| formula | space group | case | functional | remark | surface energy per unit area [J/m^2] |
|---|---|---|---|---|---|
| (0001) Fe2Be5Cu3O5 surface | P3m1, no. 156 | - | r2SCAN | perhaps lowered by a distortion | 1.66 |
| Pd2AuAl | P4/mbm | (100) surface | r2SCAN | - | 1.59 |
| BaV2O6 | C222 | (001) surface | r2SCAN | - | 0.56 |
| (112) Ca4Sr4Ba4H5F19 surface | C2, no. 5 | - | r2SCAN | - | 0.61 |
| (120) TaNaN2 surface | Pna2_1, no. 33 | - | r2SCAN+rVV10 | - | 1.78 |
| Mg2TlSn2As5 | P1 | (11-1) surface | r2SCAN+rVV10 | - | 0.76 |
| NdThB2CN3 | R32 | (10-11) surface | r2SCAN | may be polar | 1.63 |
| (102) Ru3Ge surface | P4/mmm, no. 123 | - | r2SCAN | - | 1.77 |
| CsTh2As2P | P-3m1 | (0001) surface | r2SCAN+rVV10 | - | 0.51 |
| (10-13) LuI2 surface | P-3m1, no. 164 | - | r2SCAN+D4 | perhaps lowered by a distortion | 0.22 |
| (100) PtRhTa surface | Pnma, no. 62 | - | r2SCAN | - | 2.02 |
| Ca2Re2O7 | Cmc21 | (010) surface | r2SCAN | may be polar | 0.84 |
| (010) Zn2CdSe3 surface | Cc, no. 9 | - | r2SCAN+rVV10 | - | 0.51 |
| (01-11) CdMg2As2 surface | P-3m1, no. 164 | - | r2SCAN | - | 0.52 |
| (120) norbergite-type Al3BO6 surface | - | - | r2SCAN | - | 1.93 |
| (001) C49 hafnium digermanide surface | - | - | r2SCAN | - | 1.15 |